Computed values

Crystal & Space group & Case & Functional & Remark & Surface energy σ [J m-2] \\
\hline
SrRuNiO6 & P312 & (11-20) surface, 10.0 Å film & HSE06 hybrid DFT & doubtful: it includes the strain energy of another functional's geometry & 0.28 \\
Al4GaP3As2 & Cm & (010) surface, 7.8 Å film & GGA-PBEsol & - & 0.89 \\
Nb-W-Mo compound NbW$_4$Mo & Cmm2, orthorhombic & (010) surface, 13.4 Å film & HISS & doubtful: it includes the strain energy of another functional's geometry & 3.72 \\
Rh-Co-Cu-Al compound RhCoCuAl$_3$ & Amm2, orthorhombic & (010) surface, 10.4 Å film & HSE06 hybrid DFT & doubtful: it includes the strain energy of another functional's geometry & 1.59 \\
OsSbTe (110) & P2$_1$/c, monoclinic & 8.9 Å film & optB88-vdW & doubtful: it includes the strain energy of another functional's geometry & 1.47 \\
CsPbTlBr$_6$ (cesium lead thallium bromide) & P312, trigonal & (11$\bar{2}$0) surface, 11.3 Å film & PBEsol+D3(BJ) & doubtful: it includes the strain energy of another functional's geometry & 0.22 \\
CaRh$_2$GeP (100) & I4mm, tetragonal & 10.1 Å film & r2SCAN meta-GGA & - & 1.40 \\
RhAsTe & Pca21 & (010) surface, 12.3 Å film & PET-OMAD-S+D3(BJ) (machine-learned potential) & - & 1.40 \\